Simulation summary

clean InAs(110), surface In atom (bonded to 3 As, and to F of the adsorbate; 0.4 Å below the adsorbate-free surface's top heavy atom) beside the adsorbed product of the step WF6 → WF5* + F*, surface concentration Γ = 0.64 nm⁻² / PBEsol ΔSCF on r2SCAN+rVV10 geometries (remark: its lab check passed, but had no case like this; its calibration, in a metal, may not carry over; the product may have lower forms) / In 3d5/2 binding energy (referenced to the vacuum level of the adsorbate-free surface, calibrated to one measured line): 448.84 eV
bare bixbyite In2O3(111), surface In atom (bonded to 5 O, and to O of the adsorbate; 0.8 Å below the adsorbate-free surface's top heavy atom; one of 2 alike) beside intact adsorbed HCOOH, coverage 0.56 per nm² / r2SCAN ΔSCF on r2SCAN+rVV10 geometries (remark: its calibration, in a metal, may not carry over; at best metastable, as a reacted form is lower; a bond of the surface opens) / In 3d5/2 binding energy (referenced to the vacuum level of the adsorbate-free surface, calibrated to one measured line): 449.09 eV